DFT results

## non-crystalline InGaZnO4, O atom (bonded to 1 In, 1 Ga and 1 Zn; 2.95 Å from the defect) at an O vacancy holding one H (charge -1; as H on metal; the missing O was bonded to 2 Ga and 1 Zn; nearest metals Ga at 1.9 Å, Zn at 2.1 Å, Ga at 2.7 Å, Ga at 3.1 Å and Zn at 3.4 Å)
DFT-r2SCAN results
remark: not checked against measurements; a learned potential made the glass; it may ionize in a larger cell; metals trap two of the electrons, and in HSE06 such forms are almost never as stable as charge +1; without the cell's charged background, about 0.2 eV higher per unit of positive charge; with the core hole its sign may differ
initial-state O 1s binding-energy shift (relative to its element's mean in the defect-free film): -0.40 eV
initial-state O 1s binding-energy shift (relative to the same atom without the defect): -0.11 eV